BaPdGaSi2 (I4mm) by WC -> heat of formation -0.55 eV per atom
InGaAl2P4 (P-4m2) by HSE -> theoretical energy band gap 2.25 eV
Y3Sc2AlN6 (P4/mmm) by HLE17 -> conduction-band effective mass 0.31 m_0
Zn4S2SeTe (Cm), cell parameters taken from Sn4S2SeTe by GGA-PBEsol -> theoretical energy band gap 0.67 eV
AuGaSiSe4 (I-4) by r²SCAN -> theoretical density 5.800 g/cc, mean nearest-neighbour (NN) spacing 2.359 Å, lattice parameter along the a axis 5.832 Å, cell parameter along the c axis 10.28 Å, ⟨d⟩ from the Au site to its 4 NNs 2.602 Å
Na2PbGeSe4 (Cm), +0.75% biaxial strain in the (010) plane by LC-ωPBE -> theoretical energy band gap 6.80 eV
RuTiAl (I4mm), [110], [001] shear strain component = +4.5% by GGA-PBEsol -> density of states within about 0.2 eV of the Fermi energy 1.119 states/eV per atom, mean Fermi speed 1.871 10⁵ m/s, spin polarisation of the electronic states near the Fermi level -3.14 %, highest spin moment of any atom 0.267 μB, ΔE vs. the undeformed cell 8.947 meV per atom, shearing stress (τ) 4.147 GPa
MgHgO2 (R-3m), +2% uniaxial strain along [1-100] by SCAN+rVV10 -> ΔE vs. the undeformed cell 1.983 meV per atom, stress along the uniaxial loading direction (positive for tension) 2.681 GPa
AgScGeO4 (I-4) by GGA-PBEsol -> compression modulus 63 GPa
Ag3NbSe2Te2 (Cmm2) by HSE -> heat of formation -0.46 eV per atom
K2InCl5 (C2) by r2SCAN+D4 -> atomic volume 34.0 Å3/atom
MgCdZnO3 (P3m1), -1.5% (0001) biaxial strain by B1WC -> theoretical energy band gap 1.80 eV